Computed values

rock-salt LaTe in Fm-3m
functional: vdW-DF3-opt2
density: 6.64 g/cm³
energy above competing phases: -103 meV/atom
states at Fermi level: 0.75 per eV per atom
measured: density 6.68 g/cm³ (cubic, theoretical density)

Ba2NiNbO6 in Fm-3m
functional: r²SCAN+U
density: 6.63 g/cm³
energy above competing phases: 66 meV/atom
states at Fermi level: 0.15 per eV per atom

tetragonal AgTiO2F in I4/mcm
functional: r²SCAN
density: 5.98 g/cm³
energy above competing phases: 96 meV/atom
cohesive energy: 5.20 eV/atom

tetragonal Li2ThGe2 in P4/nmm, NM calculation
functional: r²SCAN
density: 6.92 g/cm³
cohesive energy: 3.96 eV/atom
states at Fermi level: 0.16 per eV per atom